{"formula": "monoclinic CuGaW2O8 (copper gallium tungsten oxide)", "sg": "P2", "case": "N at the O position (site 3 of 4), N doping level: 12.5%", "xc": "PW91", "remark": "doubtful", "calculated width of the largest electronic gap close to EF [eV]": 1.093}
{"formula": "tetragonal PtS", "xc": "AM05", "calculated width of the largest electronic gap close to EF [eV]": 0.297, "calculated highest occupied to lowest unoccupied eigenvalue gap [eV]": 0.297, "observed": "optical gap = 0.8 eV (298 K)"}
{"formula": "hexagonal WMo3Se8 (tungsten molybdenum selenide)", "sg": "P-6m2", "xc": "rev-vdW-DF2", "calculated width of the largest electronic gap close to EF [eV]": 0.850, "calculated highest occupied to lowest unoccupied eigenvalue gap [eV]": 0.850}
{"formula": "orthorhombic KSn2Cl5 (potassium tin chloride)", "sg": "Fmmm", "xc": "GGA-PBEsol", "calculated width of the largest electronic gap close to EF [eV]": 2.830, "calculated highest occupied to lowest unoccupied eigenvalue gap [eV]": 2.830}
{"formula": "triclinic SiO2", "sg": "P1", "case": "B at the Si position (site 1 of 4), 1-in-8 replacement", "xc": "WC", "calculated width of the largest electronic gap close to EF [eV]": 5.788, "calculated highest occupied to lowest unoccupied eigenvalue gap [eV]": 0.330, "observed": "undoped SiO2 (amorphous, fused silica): band gap = 9.0 eV (298 K)"}
{"formula": "monoclinic HfTiO4 (hafnium titanium oxide)", "sg": "Pc", "case": "neutral vacant O site (next to 2 Hf and 2 Ti), supercell of 24 atoms", "xc": "HSE", "remark": "doubtful: a label or description may not fit the structure that was computed", "calculated width of the largest electronic gap close to EF [eV]": 2.853, "calculated highest occupied to lowest unoccupied eigenvalue gap [eV]": 1.662, "observed": "HfTiO4 (orthorhombic, Pbcn): optical gap = 3.42 eV (nanostructure, nanocrystalline sputtered film, allowed indirect transition, optical transmission)"}
{"formula": "trigonal Cd2MgS3 (cadmium magnesium sulfide)", "sg": "P3m1", "xc": "HSE06@PBE", "calculated width of the largest electronic gap close to EF [eV]": 2.554, "calculated highest occupied to lowest unoccupied eigenvalue gap [eV]": 2.554}
{"formula": "cubic MgCd3O4 (magnesium cadmium oxide)", "sg": "P-43m", "xc": "GGA-PBEsol", "calculated width of the largest electronic gap close to EF [eV]": 0.403, "calculated highest occupied to lowest unoccupied eigenvalue gap [eV]": 0.403}